{"compound": "monoclinic zirconium oxide", "space_group": "P21/c, monoclinic", "system": "pair made of a H interstitial defect and La on the Zr site (H_i–La_Zr), q = -2", "method": "r²SCAN", "Bader charge of O (one atom 3.0 Å from the defect's centre) [e]": -1.37, "Bader charge of Zr (one atom 3.1 Å from the defect's centre) [e]": 2.60, "Bader charge of O (mean over 2 atoms 3.2 Å from the defect's centre) [e]": -1.35, "Bader charge of O (one atom 3.5 Å from the defect's centre) [e]": -1.34, "Bader charge of O (one atom 3.6 Å from the defect's centre) [e]": -1.36, "Bader charge of O (one atom 3.7 Å from the defect's centre) [e]": -1.36}
{"compound": "aminated m-HfO2(001) with 3.8 bridging NH2/nm² and 3.8 bridging OH/nm²", "system": "O atom (bonded to C) of intact adsorbed CO2, 0.95 nm⁻² coverage", "method": "r²SCAN on r²SCAN+rVV10 geometries", "remark": "the surface is metastable, as it has a lower form; at best metastable, as a reacted form is lower", "Bader charge of O (ground state) [e]": -1.21, "Bader charge of O (with the core hole, counting its charge) [e]": -0.67, "adsorbate's gain of Bader electrons with the core hole (which overstates the charge transfer)": 0.31}
{"compound": "β-gallia", "system": "pair made of a Li interstitial defect and S on the O site (Li_i–S_O), O site (3 × Ga, 1.84–1.94 Å), q = +1", "method": "r²SCAN", "Bader charge of O (one atom 3.5 Å from the defect's centre) [e]": -1.29, "Bader charge of Ga (one atom 3.8 Å from the defect's centre) [e]": 1.90, "Bader charge of Ga (one atom 3.9 Å from the defect's centre) [e]": 1.89, "Bader charge of O (one atom 4.0 Å from the defect's centre) [e]": -1.30, "Bader charge of O (one atom 4.9 Å from the defect's centre) [e]": -1.30}
{"compound": "hydroxylated α-Al2O3(0001) surface with 5.1 terminal and 5.1 bridging OH groups per nm²", "system": "surface O atom (bonded to 3 Al; 2.5 Å below the adsorbate-free surface's top heavy atom) beside intact adsorbed aniline, 0.73 nm⁻² coverage", "method": "r²SCAN on r²SCAN+rVV10 geometries", "remark": "at best metastable, as a reacted form is lower; a bond of the surface opens", "Bader charge of O (ground state) [e]": -1.65, "Bader charge of O (with the core hole, counting its charge) [e]": -0.93}